Simulation summary

- SnCdSeTe in Pm: rVV10 mean Cd-site bond distance (CN = 3) 2.894 angstrom
- SnCdGe$_2$N$_4$ in Cm: DFT-r2SCAN mean Cd-site bond distance (CN = 3) 2.359 angstrom